Computed values

Ca2HgZnTe4 [R3m] | GW (G0W0 from HSE06) | calculated energy gap 1.66 eV
Heusler AuAgZn2, lattice fixed to that of ScAgZn2 | DFT (PBEsol) | calculated energy gap 0.00 eV
TaIr2Cu [I4/mmm], (001) in-plane biaxial strain of +0.8% | BLYP | calculated energy gap 0.00 eV
Ba2Y2AgAuSe2Te4 [Amm2] | DFT (PBEsol) | calculated energy gap 0.62 eV
SrNiAgSi2 [F222] | hybrid DFT (HSE06) | calculated energy gap 0.00 eV
MgSnSeO6 [P312] | r2SCANh | calculated energy gap 3.34 eV
Mg2GaSbN4 [Pmn21] | DFT (LDA) | calculated energy gap 1.47 eV
AlGe2Sb [I-42d], (001) in-plane biaxial strain of +1.6% | QSGW | calculated energy gap 0.73 eV